DFT results

TiRuSi in P-62m
functional: PBEsol
density of states N(E) averaged over approximately E_F ± 0.2 eV: 0.648 states/eV per atom

ZrPd3Au2 in Cmmm, +2% biaxial strain in the (001) plane
functional: OFR2
density of states N(E) averaged over approximately E_F ± 0.2 eV: 0.336 states/eV per atom
E(ε) − E(0): 7.621 meV/atom
mean biaxial stress (tension positive): 3.683 GPa

Y3Ga in P4/mmm
functional: PBEsol
density of states N(E) averaged over approximately E_F ± 0.2 eV: 1.096 states/eV per atom
mean Fermi velocity ⟨v_F⟩: 2.569 10⁵ m/s
intraband plasma frequency ω_p (isotropic average): 3.415 eV
intraband plasma energy for polarisation parallel to the basal plane: 3.323 eV
Drude plasma frequency for light polarized along c: 3.591 eV
product of resistivity and electron mean free path, averaged over directions: 14.00 10⁻¹⁶ Ω m²

Mo2TiSi3 in Amm2, +1.5% uniaxial strain along [010], other dimensions held
functional: HSE06
density of states N(E) averaged over approximately E_F ± 0.2 eV: 0.079 states/eV per atom
E(ε) − E(0): 3.732 meV/atom
uniaxial stress (+ tensile, − compressive): 5.563 GPa

Pd (palladium), -1.5% (111) biaxial strain
functional: LDA
density of states N(E) averaged over approximately E_F ± 0.2 eV: 2.183 states/eV per atom
mean Fermi velocity ⟨v_F⟩: 2.997 10⁵ m/s
intraband plasma frequency ω_p (isotropic average): 7.519 eV
intraband plasma energy for polarisation parallel to the basal plane: 7.756 eV
Drude plasma frequency for light polarized along c: 7.022 eV
product of resistivity and electron mean free path, averaged over directions: 4.064 10⁻¹⁶ Ω m²
experimental value: unstrained Pd (Fm-3m): plasma energy = 6.5 eV (crystalline, Drude fit), plasma energy = 5.67 eV (from infrared Drude fit, optical)

Ba2AgAu4Sb3 in P-4m2
functional: MN15-L
density of states N(E) averaged over approximately E_F ± 0.2 eV: 0.278 states/eV per atom

SnC (tin monocarbide) in Imm2
functional: HSE03
density of states N(E) averaged over approximately E_F ± 0.2 eV: 0.131 states/eV per atom

α-elemental tin, sheared by +4.5% between the [110] and [001] axes
functional: MS1
density of states N(E) averaged over approximately E_F ± 0.2 eV: 0.073 states/eV per atom
E(ε) − E(0): 6.366 meV/atom
shear stress σ_s: 1.159 GPa

La2Sc3P4As in Imm2, +0.8% (010) biaxial strain
functional: AM05
density of states N(E) averaged over approximately E_F ± 0.2 eV: 0.129 states/eV per atom

ordered Ga0.25In0.75As in P2/m, under 3 GPa
functional: r2SCAN-L
density of states N(E) averaged over approximately E_F ± 0.2 eV: 0.367 states/eV per atom

α-W2C in P-3m1
functional: LAK
density of states N(E) averaged over approximately E_F ± 0.2 eV: 0.447 states/eV per atom
mean Fermi velocity ⟨v_F⟩: 7.191 10⁵ m/s

Al3Ni2 in Immm, +2% biaxial strain parallel to (100), zero out-of-plane strain
functional: HSE06
remark: doubtful: it relaxed to a cell whose proportions differ from the given one's by over 8%
density of states N(E) averaged over approximately E_F ± 0.2 eV: 0.292 states/eV per atom
E(ε) − E(0): 9.516 meV/atom
mean biaxial stress (tension positive): 5.448 GPa

Co3RuGeSi3 in R3
functional: PBEsol
density of states N(E) averaged over approximately E_F ± 0.2 eV: 0.603 states/eV per atom
DOS spin polarization near E_F: -41.71 %
Voigt–Reuss–Hill shear modulus: 102.9 GPa
E_Hill: 267.4 GPa
elastic stiffness constant C11: 353.9 GPa
elastic stiffness constant C12: 147.0 GPa

ZrNbAlC in P-6m2
functional: LDA
density of states N(E) averaged over approximately E_F ± 0.2 eV: 0.376 states/eV per atom

La2Cu2GeSi in P4mm
functional: optB88-vdW
density of states N(E) averaged over approximately E_F ± 0.2 eV: 0.550 states/eV per atom

ScZn3 in P63/mmc
functional: PBEsol
density of states N(E) averaged over approximately E_F ± 0.2 eV: 0.474 states/eV per atom